r2SCAN+rVV10 gives amorphous Ge13Se55Te32 (remark: a learned potential made the glass) a phonon heat capacity Cv(500 K) in the harmonic approximation of 0.262 kJ/(kg K) and a phonon heat capacity Cv(600 K) in the harmonic approximation of 0.263 kJ/(kg K). r2SCAN+rVV10 predicts that amorphous Si62Mg38 oxynitride with 55% N (remark: a learned potential made the glass) has a phonon heat capacity Cv(500 K) in the harmonic approximation of 1.00 kJ/(kg K) and a phonon heat capacity Cv(600 K) in the harmonic approximation of 1.06 kJ/(kg K). r2SCAN+rVV10 gives a-Ge50Si20S30 (at.%) (remark: a learned potential made the glass) a phonon heat capacity Cv(500 K) in the harmonic approximation of 0.462 kJ/(kg K) and a phonon heat capacity Cv(600 K) in the harmonic approximation of 0.468 kJ/(kg K). r2SCAN+rVV10 gives amorphous Si58Y28B14 oxynitride with 48% N (remark: a learned potential made the glass) a phonon heat capacity Cv(500 K) in the harmonic approximation of 0.756 kJ/(kg K) and a phonon heat capacity Cv(600 K) in the harmonic approximation of 0.803 kJ/(kg K). DFT (r2SCAN) predicts that amorphous Co85Nb10Zr5 alloy (at.%) (remark: a learned potential made the glass; some cells are partly ordered) has a phonon heat capacity Cv(500 K) in the harmonic approximation of 0.379 kJ/(kg K) and a phonon heat capacity Cv(600 K) in the harmonic approximation of 0.382 kJ/(kg K). r2SCAN+rVV10 predicts that a-(Nb2O5)0.307(TiO2)0.497(SiO2)0.196 (remark: a learned potential made the glass) has a phonon heat capacity Cv(100 K) in the harmonic approximation of 0.221 kJ/(kg K), a phonon heat capacity Cv(150 K) in the harmonic approximation of 0.341 kJ/(kg K), a phonon heat capacity Cv(200 K) in the harmonic approximation of 0.436 kJ/(kg K), a phonon heat capacity Cv(250 K) in the harmonic approximation of 0.509 kJ/(kg K), a phonon heat capacity Cv(300 K) in the harmonic approximation of 0.564 kJ/(kg K) and a phonon heat capacity Cv(400 K) in the harmonic approximation of 0.640 kJ/(kg K). r2SCAN+rVV10 predicts that amorphous Sn46Ga34In20 oxide (remark: a learned potential made the glass) has a phonon heat capacity Cv(500 K) in the harmonic approximation of 0.471 kJ/(kg K) and a phonon heat capacity Cv(600 K) in the harmonic approximation of 0.487 kJ/(kg K). r2SCAN+rVV10 gives a-Ge23Te44Se33 (at.%) (remark: a learned potential made the glass) a phonon heat capacity Cv(100 K) in the harmonic approximation of 0.188 kJ/(kg K), a phonon heat capacity Cv(150 K) in the harmonic approximation of 0.217 kJ/(kg K), a phonon heat capacity Cv(200 K) in the harmonic approximation of 0.230 kJ/(kg K), a phonon heat capacity Cv(250 K) in the harmonic approximation of 0.238 kJ/(kg K), a phonon heat capacity Cv(300 K) in the harmonic approximation of 0.242 kJ/(kg K) and a phonon heat capacity Cv(400 K) in the harmonic approximation of 0.246 kJ/(kg K). r2SCAN+rVV10 gives a-Si64N31H5 (density 2.608 g/cm³) (remark: a learned potential made the glass) a phonon heat capacity Cv(500 K) in the harmonic approximation of 0.920 kJ/(kg K) and a phonon heat capacity Cv(600 K) in the harmonic approximation of 0.968 kJ/(kg K). r2SCAN+rVV10 gives amorphous Si6Se94 (remark: a learned potential made the glass) a phonon heat capacity Cv(500 K) in the harmonic approximation of 0.321 kJ/(kg K) and a phonon heat capacity Cv(600 K) in the harmonic approximation of 0.324 kJ/(kg K). r2SCAN+rVV10 predicts that amorphous Ti83Bi17 oxide (remark: a learned potential made the glass) has a phonon heat capacity Cv(100 K) in the harmonic approximation of 0.198 kJ/(kg K), a phonon heat capacity Cv(150 K) in the harmonic approximation of 0.309 kJ/(kg K), a phonon heat capacity Cv(200 K) in the harmonic approximation of 0.396 kJ/(kg K), a phonon heat capacity Cv(250 K) in the harmonic approximation of 0.462 kJ/(kg K), a phonon heat capacity Cv(300 K) in the harmonic approximation of 0.510 kJ/(kg K) and a phonon heat capacity Cv(400 K) in the harmonic approximation of 0.571 kJ/(kg K). r2SCAN+rVV10 predicts that a-(SiO2)0.566(Al2O3)0.258(ZrO2)0.176 (remark: a learned potential made the glass) has a phonon heat capacity Cv(100 K) in the harmonic approximation of 0.234 kJ/(kg K), a phonon heat capacity Cv(150 K) in the harmonic approximation of 0.377 kJ/(kg K), a phonon heat capacity Cv(200 K) in the harmonic approximation of 0.498 kJ/(kg K), a phonon heat capacity Cv(250 K) in the harmonic approximation of 0.597 kJ/(kg K), a phonon heat capacity Cv(300 K) in the harmonic approximation of 0.678 kJ/(kg K) and a phonon heat capacity Cv(400 K) in the harmonic approximation of 0.795 kJ/(kg K). r2SCAN+rVV10 gives amorphous Si35Zr15Te50 oxide (remark: a learned potential made the glass) a phonon heat capacity Cv(500 K) in the harmonic approximation of 0.539 kJ/(kg K) and a phonon heat capacity Cv(600 K) in the harmonic approximation of 0.562 kJ/(kg K). r2SCAN+rVV10 predicts that amorphous In20Ge17Te63 (remark: a learned potential made the glass) has a phonon heat capacity Cv(100 K) in the harmonic approximation of 0.175 kJ/(kg K), a phonon heat capacity Cv(150 K) in the harmonic approximation of 0.195 kJ/(kg K), a phonon heat capacity Cv(200 K) in the harmonic approximation of 0.203 kJ/(kg K), a phonon heat capacity Cv(250 K) in the harmonic approximation of 0.208 kJ/(kg K), a phonon heat capacity Cv(300 K) in the harmonic approximation of 0.210 kJ/(kg K) and a phonon heat capacity Cv(400 K) in the harmonic approximation of 0.212 kJ/(kg K). r2SCAN+rVV10 gives a-Ga8Ge11Se81 (at.%) (remark: a learned potential made the glass) a phonon heat capacity Cv(500 K) in the harmonic approximation of 0.316 kJ/(kg K) and a phonon heat capacity Cv(600 K) in the harmonic approximation of 0.317 kJ/(kg K). DFT (r2SCAN) gives a-Mo60Si40 (at.%) (remark: a learned potential made the glass) a phonon heat capacity Cv(100 K) in the harmonic approximation of 0.173 kJ/(kg K), a phonon heat capacity Cv(150 K) in the harmonic approximation of 0.242 kJ/(kg K), a phonon heat capacity Cv(200 K) in the harmonic approximation of 0.283 kJ/(kg K), a phonon heat capacity Cv(250 K) in the harmonic approximation of 0.307 kJ/(kg K), a phonon heat capacity Cv(300 K) in the harmonic approximation of 0.322 kJ/(kg K) and a phonon heat capacity Cv(400 K) in the harmonic approximation of 0.338 kJ/(kg K).